DFT results

## clean (111) facet of bixbyite-structured Y2O3, C atom (in C5HF6O2; bonded to H and 2 C) of reacted hexafluoroacetylacetone (enol) (split into C5HF6O2 (on Y) and H (on O)), adsorbed at an areal density of 0.52/nm²
PBEsol ΔSCF on r2SCAN+rVV10 geometries results
remark: not checked against measurements; other products may be lower; less sure, as electrons probably drifted into a level that the hole pulls down
C 1s core-level shift (CLS) referenced to C bonded to H and 2 C atoms in gas-phase hexafluoroacetylacetone (Hhfac): -1.51 eV

## HfF4(100), reaction Hf* + en(g) → Hf(en)* (en = ethylenediamine) at a top Hf atom (originally bonded to 6 F), 1.52 nm² cell
r2SCAN+rVV10 results
remark: not checked against measurements
reaction energy of ligand uptake: -2.99 eV

## non-crystalline In-Ga oxide of metal composition In:Ga = 2:1, Ga atom (bonded to 4 O; 2.55 Å from the defect) at interstitial H (charge +1; as a hydroxyl; nearest metals In at 2.5 Å, Ga at 2.6 Å, In at 2.6 Å, Ga at 2.8 Å and In at 2.8 Å)
HSE06 on r2SCAN geometries results
remark: such values missed their lab check; a learned potential made the glass
quadrupole interaction constant C_Q of the ⁷¹Ga nucleus: 21.4 MHz

## HfO2(001) (monoclinic, clean surface), N atom (bonded to N and O) of intact adsorbed N2O, adsorbed at an areal density of 0.95/nm²
r2SCAN+rVV10 results
remark: the surface is metastable, as it has a lower form
internuclear distance of the nitrogen-nitrogen bond: 1.23 Å
bonded N–O distance: 1.38 Å
Δz above the uppermost heavy atom of the adsorbate-free surface: 1.2 Å

## RuSi (Pm-3m), vacancy-assisted Sc migration, occupying the Si lattice site, associated with a missing Si atom
r2SCAN results
remark: this method missed its lab check
activation energy for diffusion with a frozen-in vacancy concentration: 3.56 eV

## ZrO2(-111) (monoclinic, clean surface), C atom (bonded to 3 H and C; 2.1 Å above the adsorbate-free surface's top heavy atom; one of 2 alike) of intact adsorbed GaEt3, adsorbed at an areal density of 0.75/nm²
r2SCAN ΔSCF on r2SCAN+rVV10 geometries results
remark: not checked against measurements
C 1s CLS (zero at C attached to 3 H and C in gas-phase Et3Ga): -1.15 eV
initial-state part of the C 1s shift (relative to C bonded to 3 H and C in gaseous GaEt3): 0.07 eV
screening part of the C 1s XPS binding-energy shift relative to C bonded to 3 H and one C in gas-phase TEGa: -1.22 eV

## GaAs (F-43m), interstitial Ni at the Ga core of the Lomer edge dislocation, Burgers vector 1/2⟨110⟩, line along ⟨110⟩, glide plane (001), core structure: 5/7 ring, one defect per 16.0 Å of line
r2SCAN results
remark: this method missed its lab check in Si; may be much too strong, as the cell's other dislocations add to the shear; the crystal between the cell's cores is strongly sheared
defect–dislocation interaction energy at defect charge q = 0, with attraction counted as positive: 0.63 eV

## α-quartz SiO2(0001) slab with a geminal hydroxyl coverage of 9.7 OH/nm², ordered monolayer of the silanetriol C7H10O3Si (O-H* + R-Si(OH)3 → O-Si(OH)2R* + H2O, R = benzyl), 4.87 × 10¹⁴ molecules/cm², 2 per cell
optB88-vdW on rev-vdW-DF2 geometries results
remark: not checked against measurements; the silanes aren't cross-linked; includes a rearrangement of the surface
energy change per molecule on reaction of the gas with the uncoated surface (negative if energy is released): -0.99 eV

## TiN(111) covered by 2/3 ML O + 1/3 ML OH, both on the N sites that continue the bulk lattice, N atom (in C11H24HfN3, which has no bond to the surface; bonded to H, 2 C and Hf; donating 2 H bonds to O) of reacted HfCp(NMe2)3 (turned into C11H24HfN3 (with H from the slab, with no bond to the surface)), adsorbed at an areal density of 0.62/nm²
r2SCAN ΔSCF on r2SCAN+rVV10 geometries results
remark: its lab check passed, but had no case like this; an idealized termination; other products may be lower
ΔBE_initial(N 1s) vs. substrate peak: 2.26 eV

## Si2Ta (P6_222), Zr_Ta, chemical-potential range limited by precipitation of the pure elements or by vacancies forming spontaneously, without other compounds as competing phases
r2SCAN results
remark: not checked against measurements
Zr impurity formation energy in the Ta-rich limit, referenced to bulk Zr: -0.08 eV
Zr impurity formation energy in the Si-rich limit, referenced to bulk Zr: -1.46 eV

## diffusion of the substitutional S–Ir-vacancy pair along the Σ3 (112)[1-10] STGB of CsCl-type IrAl
RPBE results
remark: not checked against measurements; a path might leave an antisite behind; a lower path may exist
migration barrier along [11-1]: 4.27 eV
minimum migration barrier over directions, relative to the bulk value: -0.62 eV
migration barrier in the easiest direction minus the bulk's, plus the segregation energy: -1.48 eV

## 3-atom In nanocluster on a single-layer 1T-HfS2 nanosheet, no reaction with the surface
r2SCAN+rVV10 results
remark: this method missed its lab check
E(heaped or upright) − E(flat-lying): 0.99 eV

## cubic SrTiO3 (Pm-3m) doped with Cl on 4.17% of the O sites (2.1×10²¹ cm⁻³), neutral dopants arranged periodically, fixed undoped r2SCAN cell, without spin-orbit interaction
HSE06 on r2SCAN geometries results
remark: this method missed its lab check; forms that distort the whole host were lower
calculated change in the gap between the host-like VBM and CBM on doping: 0.055 eV

## zircon (O4SiZr), Va_Zr, charge -1, spin 1/2, about C1 symmetry, nucleus: Zr with 8 O at 1.98 to 2.38 Å, 2.38 Å from the atom with the most spin
HSE06 results
remark: this charge is never the stable one; the state is in doubt
quadrupolar coupling constant of ⁹¹Zr: -48.7 MHz
EFG asymmetry (Vxx − Vyy)/Vzz: 0.74
Voronoi atomic spin population ρ: -0.009 electrons
l = 0 projected spin population in the atom's PAW sphere: -0.002 electrons
p-orbital spin population in the atom's PAW sphere: -0.001 electrons
d contribution to the site's PAW-sphere spin magnetisation: -0.006 electrons

## HCHO* → CH2* + O* on Ir(111) already carrying 7.8 × 10¹⁴ Cl adatoms/cm², 1.03 nm² of surface per periodic cell
harmonic transition-state theory on r2SCAN+rVV10//rev-vdW-DF2 results
remark: the same calculation in rev-vdW-DF2 missed its lab check on clean surfaces' barriers; the layer rearranges into a higher form than its reference, and a lower one may exist; an adsorbed state may be short-lived; the barrier may be too high, as the path starts above the reactants' lowest state; the search may have missed a lower arrangement of the layer; a lower path, on which other bonds change too, may exist
log10 of the forward rate coefficient in s⁻¹ at 200 °C: -11.7
log10 of the forward rate coefficient in s⁻¹ at 300 °C: -7.5
log10 of the forward rate coefficient in s⁻¹ at 400 °C: -4.4

## Zr (P6_3/mmc), migration of the Zn interstitial
r2SCAN results
local magnetic moment on Zn in the transition state: 0 μB
relaxation volume ΔV_rel at the transition state: 16.2 Å^3
shortest Zn-Zr interatomic distance at the saddle point: 2.53 Å

## Ni at the (11-23)[1-100] symmetric tilt grain boundary in hcp Ru, substituting for Ru, 3.63 solute atoms per nm²
PBEsol + Landauer transport results
remark: the same calculation in r2SCAN missed its lab check on pure metals' clean boundaries; the solute changed the boundary's structure; may not be converged
solute contribution to the specific grain boundary resistance: -0.026 fΩ m²
areal resistance: 0.621 fΩ m²
mean electron reflectance: 51.8 %
G/A (Landauer): 0.8341 ×10¹⁵ S/m²

## RhSi (Pnma), vacancy-assisted Sb migration, Si sublattice, paired with V_Si, lattice parameters b < a < c, rich limits at the elemental references or the onset of spontaneous vacancy formation, other compounds not considered
r2SCAN results
remark: this method missed its lab check; diffusion in real samples may be far faster
activation energy of diffusion with equilibrium vacancies, Rh-rich: 2.51 eV
activation energy of diffusion with equilibrium vacancies, Si-rich: 4.20 eV

## SiH3 on (CH3)3CN-precovered Mo(321) (3.0 (CH3)3CN/nm²), 1.67 nm² of surface per periodic cell
r2SCAN+rVV10//rev-vdW-DF2 results
remark: the same calculation in rev-vdW-DF2 missed its lab check on clean surfaces; the layer has a lower arrangement that the search missed; the search may have missed a lower arrangement of the layer; the clean surface's cell may differ in width
ΔE_ads relative to the clean surface (positive = weaker adsorption): -0.15 eV

## the reaction SiH4* + F* → SiH3* + HF* on Rh(111) precovered with 11.9 F per nm², 1.01 nm² cell
harmonic transition-state theory on RPBE//rev-vdW-DF2 results
remark: an adsorbed state may be short-lived; a lower path, on which other bonds change too, may exist
log10 kb (s⁻¹ per site, unit coverages) at 300 °C: -11.8

## dissociation of adsorbed AlCl4 into AlCl3* and Cl* on Al-terminated ZrAl3(110) (D0₂₃ structure)
harmonic transition-state theory on rev-vdW-DF2 results
remark: this method missed its lab check on barriers; no saddle was found on the path
log10 of the forward rate coefficient in s⁻¹ at 200 °C: 13.0
log10 of the forward rate coefficient in s⁻¹ at 300 °C: 13.1
log10 of the forward rate coefficient in s⁻¹ at 400 °C: 13.1
log10 kb (s⁻¹ per site, unit coverages) at 300 °C: 9.1

## homogeneous gas-phase protolytic reaction between RuH2F3 and H2 producing RuH3F2 and HF
ωB97X-D3(BJ) results
length of the newly formed Ru–H bond in the first product: 1.57 Å
Mayer bond order (MBO) of the newly formed Ru–H bond in the first product: 0.68
q_Ru (Hirshfeld, product 1): 0.59 e
length of the newly formed H–F bond in the second product: 0.93 Å
Mayer bond order (MBO) of the newly formed H–F bond in the second product: 0.97

## the fourth transition state in the aqueous cleavage of the In-As bond of In(OH)2(H2O)-AsH2 (a cluster model of InAs) by HF2⁻, 3 further explicit waters, etchant at 1 mol/L, a path on which the metal first binds the new group; at this point: In-As breaks
ωB97M-V/SMD//B3LYP-D4 results
remark: the vibrations don't confirm a saddle
In–As(leaving group) Wiberg bond index: 0.22
intrinsic atomic orbital (IAO) charge of the departing arsenic: 0.18 e

## zinc blende AlN with Be on 4.17% of the cation sites and Ge on 4.17% of the cation sites, stress-free, one quasi-random Al44Be2Ge2N48 cell
r2SCAN results
remark: not checked against measurements
cell parameter a: 4.360 Å